First-principles data

r²SCAN run on La3PtAu2 [Immm] finished: ħω_p = 3.81 eV, root-mean-square Fermi velocity = 5.17 ×10⁵ m/s, ρ·λ = 19.0 ×10⁻¹⁶ Ω m², minimum unscreened plasma frequency = 3.61 eV, largest principal plasma frequency = 4.01 eV, ρλ product along the best axis = 17.4 ×10⁻¹⁶ Ω m²
r²SCAN run on SrIr2Sb2 [P21/m] finished: ħω_p = 3.68 eV, root-mean-square Fermi velocity = 4.90 ×10⁵ m/s, ρ·λ = 19.0 ×10⁻¹⁶ Ω m², minimum unscreened plasma frequency = 2.37 eV, largest principal plasma frequency = 4.62 eV, ρλ product along the best axis = 12.3 ×10⁻¹⁶ Ω m²
r²SCAN run on Sr2Pt4Ga3Sn [P-4m2] finished: ħω_p = 4.39 eV, root-mean-square Fermi velocity = 5.76 ×10⁵ m/s, ρ·λ = 15.7 ×10⁻¹⁶ Ω m², minimum unscreened plasma frequency = 2.69 eV, largest principal plasma frequency = 5.03 eV, ρλ product along the best axis = 12.1 ×10⁻¹⁶ Ω m²
r²SCAN run on Y2Zn4Ga3Al [P-4m2] finished: ħω_p = 4.70 eV, root-mean-square Fermi velocity = 8.05 ×10⁵ m/s, ρ·λ = 19.2 ×10⁻¹⁶ Ω m², minimum unscreened plasma frequency = 3.78 eV, largest principal plasma frequency = 5.10 eV, ρλ product along the best axis = 17.3 ×10⁻¹⁶ Ω m²
r²SCAN run on CaScPt [P4/nmm] finished: ħω_p = 3.06 eV, root-mean-square Fermi velocity = 2.86 ×10⁵ m/s, ρ·λ = 16.5 ×10⁻¹⁶ Ω m², minimum unscreened plasma frequency = 2.61 eV, largest principal plasma frequency = 3.27 eV, ρλ product along the best axis = 14.5 ×10⁻¹⁶ Ω m²
r²SCAN run on Zr6CuSn2 [P-62m] finished: ħω_p = 3.10 eV, root-mean-square Fermi velocity = 3.09 ×10⁵ m/s, ρ·λ = 16.5 ×10⁻¹⁶ Ω m², minimum unscreened plasma frequency = 1.84 eV, largest principal plasma frequency = 4.70 eV, ρλ product along the best axis = 7.38 ×10⁻¹⁶ Ω m²
r²SCAN run on URhSb [F-43m] finished: ħω_p = 0.53 eV, root-mean-square Fermi velocity = 1.25 ×10⁵ m/s, ρ·λ = 339 ×10⁻¹⁶ Ω m²
r²SCAN run on LaZrAu2Ga2 [P-6m2] finished: ħω_p = 3.38 eV, root-mean-square Fermi velocity = 3.89 ×10⁵ m/s, ρ·λ = 19.3 ×10⁻¹⁶ Ω m², minimum unscreened plasma frequency = 3.17 eV, largest principal plasma frequency = 3.48 eV, ρλ product along the best axis = 14.9 ×10⁻¹⁶ Ω m²
r²SCAN run on Li4CuZnGa2 [P-4m2] finished: ħω_p = 7.28 eV, root-mean-square Fermi velocity = 10.2 ×10⁵ m/s, ρ·λ = 9.73 ×10⁻¹⁶ Ω m², minimum unscreened plasma frequency = 6.95 eV, largest principal plasma frequency = 7.45 eV, ρλ product along the best axis = 9.28 ×10⁻¹⁶ Ω m²
r²SCAN run on NiRh9Pt2 [P4/mmm] finished: ħω_p = 6.42 eV, root-mean-square Fermi velocity = 4.20 ×10⁵ m/s, ρ·λ = 5.52 ×10⁻¹⁶ Ω m², minimum unscreened plasma frequency = 5.82 eV, largest principal plasma frequency = 6.70 eV, ρλ product along the best axis = 5.06 ×10⁻¹⁶ Ω m²
r²SCAN run on ErCuSi [P63/mmc] finished: ħω_p = 2.96 eV, root-mean-square Fermi velocity = 4.02 ×10⁵ m/s, ρ·λ = 28.1 ×10⁻¹⁶ Ω m², minimum unscreened plasma frequency = 1.92 eV, largest principal plasma frequency = 3.36 eV, ρλ product along the best axis = 21.9 ×10⁻¹⁶ Ω m²
r²SCAN run on Y2NbRu5B2 [P4/mbm] finished: ħω_p = 3.67 eV, root-mean-square Fermi velocity = 3.57 ×10⁵ m/s, ρ·λ = 14.8 ×10⁻¹⁶ Ω m², minimum unscreened plasma frequency = 2.90 eV, largest principal plasma frequency = 4.86 eV, ρλ product along the best axis = 9.42 ×10⁻¹⁶ Ω m²